First-principles data

1. NbMoPt2Al4 in Pmm2, no. 25, neutral Nb on the Mo site (Nb_Mo), 32-site supercell, all Δμ = 0 relative to the elemental phases: r2SCAN+SOC (remark: doubtful: it includes the strain energy of another functional's geometry) E_form -0.59 eV
2. Zr3NbAl2C2 in P3m1, neutral Al vacancy (next to 6 Al, 3 Nb and 3 Zr), 32-atom cell, from the pure elements: DFT-r2SCAN E_form 3.08 eV
3. In3Se2S in P3m1, no. 156, neutral Se-site vacancy (V_Se) (site 1 of 4), 48-site supercell, all Δμ = 0 relative to the elemental phases: rVV10 E_form 2.14 eV
4. Y3Mn3S8 in R-3m, no. 166, neutral S on the Mn site (S_Mn) (6-fold site), 28-site supercell, all Δμ = 0 relative to the elemental phases: DFT-PBEsol (remark: not the ground state) E_form 3.04 eV
5. Ni4CuIn in F-43m, neutral O interstitial, 24-atom cell, from the pure elements: BLYP (remark: not the ground state; doubtful: it includes the strain energy of another functional's geometry) E_form 0.08 eV
6. B4P3As in P3m1, no. 156, neutral P on the B site (P_B) (site 1 of 4), 32-site supercell, all Δμ = 0 relative to the elemental phases: rSCAN (remark: doubtful: it includes the strain energy of another functional's geometry) E_form 3.51 eV
7. MgCoNi2C in P4/mmm, no. 123, neutral Co-site vacancy (V_Co), 30-site supercell, all Δμ = 0 relative to the elemental phases: DFT-HSE06 (remark: doubtful: it includes the strain energy of another functional's geometry) E_form 0.52 eV
8. ScRuNiSi2 in I-4m2, no. 119, neutral Si on the Ni site (Si_Ni), 25-site supercell, all Δμ = 0 relative to the elemental phases: DFT-HSE06 (remark: doubtful: it includes the strain energy of another functional's geometry) E_form 1.72 eV
9. CaMg11Pd in P-1, no. 2, neutral interstitial He (He_i), 26-site supercell, all Δμ = 0 relative to the elemental phases: DFT-r2SCAN E_form 1.43 eV
10. SrZn2P2 in P-3m1, no. 164, neutral Zn self-interstitial (Zn_i), 30-site supercell, all Δμ = 0 relative to the elemental phases: DFT-PBEsol E_form 2.06 eV
11. Zr3TaWC5 in Cm, no. 8, neutral Ta on the Zr site (Ta_Zr) (site 3 of 3), 30-site supercell, all Δμ = 0 relative to the elemental phases: vdW-DF-C09 (remark: doubtful: it includes the strain energy of another functional's geometry) E_form 0.55 eV
12. Ba3Pd4Au4 in I-42m, no. 121, neutral interstitial N (N_i), 33-site supercell, all Δμ = 0 relative to the elemental phases: SevenNet-l3i5 (machine-learned potential) E_form 0.96 eV
13. NbCo4Ag in F-43m, no. 216, neutral Co on the Ag site (Co_Ag), 24-site supercell, all Δμ = 0 relative to the elemental phases: r2SCAN+rVV10 E_form -0.29 eV
14. Ga3Al4P4As3 in R3m, no. 160, neutral Ga-site vacancy (V_Ga) (site 3 of 3), 42-site supercell, all Δμ = 0 relative to the elemental phases: r2SCAN+D3(BJ)-ATM (remark: doubtful) E_form 4.05 eV
15. GaP in R-3m, neutral P vacancy, 28-atom cell, P-rich: DFT-r2SCAN E_form 3.00 eV
16. IrGe2 in Fm-3m, neutral Ge vacancy, 24-atom cell, Ge-rich: rev-vdW-DF2 E_form 1.56 eV
17. Mg2PdGa8 in P4/mmm, no. 123, neutral Ga-site vacancy (V_Ga) (site 3 of 3), 33-site supercell, all Δμ = 0 relative to the elemental phases: DFT-HSE06 (remark: doubtful: it includes the strain energy of another functional's geometry) E_form 0.51 eV
18. Mg2CdZn5O8 in P3m1, no. 156, neutral Zn-site vacancy (V_Zn) (site 1 of 5), 64-site supercell, all Δμ = 0 relative to the elemental phases: DFT-HSE06 (remark: doubtful: it includes the strain energy of another functional's geometry) E_form 6.70 eV
19. W3MoS5Te3 in Pm, no. 6, neutral S self-interstitial (S_i), 24-site supercell, all Δμ = 0 relative to the elemental phases: DFT-r2SCAN (remark: doubtful: it includes the strain energy of another functional's geometry) E_form 1.48 eV
20. Hf2ZrNb2S10 in P3m1, no. 156, neutral S-site vacancy (V_S) (site 9 of 10), 45-site supercell, all Δμ = 0 relative to the elemental phases: PET-OMat-S (machine-learned potential) (remark: doubtful: it includes the strain energy of another functional's geometry) E_form 1.60 eV
21. Ca2GaBi4 in I4/mmm, neutral Ga-on-Bi antisite, 28-atom cell, from the pure elements: PET-MAD-S 1.6 (machine-learned potential) E_form 0.59 eV
22. Pb3SeTe2 in P-1, no. 2, neutral Te-site vacancy (V_Te) (site 2 of 3), 24-site supercell, all Δμ = 0 relative to the elemental phases: DFT-PBEsol (remark: doubtful) E_form 2.14 eV
23. TaCrP in P31m, neutral Cr vacancy, 27-atom cell, from the pure elements: DFT-r2SCAN (remark: doubtful) E_form 0.60 eV
24. La2ScTe2S2 in I4/mmm, neutral N interstitial, 35-atom cell, from the pure elements: DFT-r2SCAN (remark: doubtful) E_form -2.17 eV
25. Hf3Ru2Ir in P4/mmm, no. 123, neutral Ru on the Ir site (Ru_Ir), 24-site supercell, all Δμ = 0 relative to the elemental phases: BLYP (remark: doubtful: it includes the strain energy of another functional's geometry) E_form 0.23 eV
26. Ta3Si2 in P4/mbm, no. 127, neutral Ta-site vacancy (V_Ta) (6-fold site), supercell of 30 atoms, under silicon-rich conditions: SCAN (remark: doubtful: it includes the strain energy of another functional's geometry) E_form 1.04 eV
27. La2Pd3ZnGe4 in P-4m2, no. 115, neutral Zn self-interstitial (Zn_i), 30-site supercell, all Δμ = 0 relative to the elemental phases: optB88-vdW (remark: doubtful: it includes the strain energy of another functional's geometry) E_form 2.45 eV
28. Ca2Pt3Zn in R-3m, no. 166, neutral Pt-site vacancy (V_Pt), 24-site supercell, all Δμ = 0 relative to the elemental phases: SOGGA11 (remark: doubtful: it includes the strain energy of another functional's geometry) E_form 2.26 eV
29. MgTi2C in P63/mmc, no. 194, neutral Ti-site vacancy (V_Ti), 32-site supercell, all Δμ = 0 relative to the elemental phases: PET-OMat-S (machine-learned potential) E_form 4.09 eV
30. Zr3TiS8, neutral S-site vacancy (V_S) (next to 1 Ti and 2 Zr) in a sheet, 36-site supercell, all Δμ = 0 relative to the elemental phases: MACE-MPA-0 (machine-learned potential) E_form 1.59 eV
31. La2IrAu3Ga4 in P-4m2, neutral Au-on-Ga antisite (site 2 of 3), 30-atom cell, from the pure elements: BEEF-vdW (remark: doubtful: it includes the strain energy of another functional's geometry) E_form 0.52 eV
32. Mn6GeSi in P4/mmm, no. 123, neutral Mn-site vacancy (V_Mn) (next to 4 Ge and 8 Mn), 32-site supercell, all Δμ = 0 relative to the elemental phases: r2SCAN+rVV10 (remark: doubtful: the cells may be in different spin or electronic states, so their differences needn't come from the stated change) E_form 1.44 eV